Computed values

Ru(0001)-(2×2) with 0.25 ML of O in hcp sites, surface Ru atom (bonded to O and 9 Ru, and to I of the adsorbate; 1.1 Å below the adsorbate-free surface's top heavy atom; one of 3 alike) beside intact adsorbed HfI4, coverage 0.99 per nm² by r2SCAN+rVV10 (remark: partly dissociated, with a bond stretched by over 18%; a bond of the surface opens) -> Ru–O bond length 2.02 Å, Ru-Ru bond length (min) 2.60 Å, largest bond length d(Ru–Ru) 2.81 Å, Ru(surface)-I(adsorbate) bond distance 2.76 Å
lone Cu atom on a substrate-free pristine hexagonal bilayer SiO₂ membrane by rev-vdW-DF2 on r2SCAN+rVV10 geometries (remark: not checked against measurements; a trap on the path costs more to leave) -> penetration barrier through the sheet from the landing site 0.23 eV
Ir (111), bare, reaction aniline → C6H6N* + H* (by C-H scission), 1.02 nm² cell, gas at 10 Pa by transition-state theory on optB88-vdW//r2SCAN+rVV10 (remark: r2SCAN+rVV10 missed its lab check on sticking probabilities; assumes that the H is carried off; with estimated vibrations) -> log10 of the site-normalized net reaction rate in s⁻¹ at 150 °C, with competing channels neglected 0.0, log10 of the site-normalized net reaction rate in s⁻¹ at 250 °C, with competing channels neglected 2.8, log10 of the site-normalized net reaction rate in s⁻¹ at 350 °C, with competing channels neglected 4.2, log10 of the site-normalized net reaction rate in s⁻¹ at 450 °C, with competing channels neglected 4.1
amorphous InGaZnO4, O atom (bonded to 1 In, 1 Ga and 1 Zn; 2.82 Å from the defect) at an O vacancy (charge 0; the missing O was bonded to 2 In and 1 Ga; nearest metals In at 1.4 Å, Ga at 1.7 Å, In at 2.2 Å, Ga at 3.7 Å and Ga at 3.7 Å) by LAK on r2SCAN geometries (remark: such values missed their lab check; a learned potential made the glass) -> nuclear quadrupole coupling constant C_Q of ¹⁷O 4.84 MHz